Computed values

## low-density amorphous InGaZnO4 (5.53 g/cm³), In atom (bonded to 5 O; 3.27 Å from the defect) at an O vacancy (charge 0; the missing O was bonded to 2 In and 2 Ga; nearest metals Ga at 1.7 Å, In at 1.8 Å, In at 2.4 Å, Ga at 2.5 Å and In at 3.3 Å)
LAK on r2SCAN geometries results
remark: such values missed their lab check, which had only other elements; a learned potential made the glass; the sign means little, as η is near 1
¹¹⁵In C_Q: 147 MHz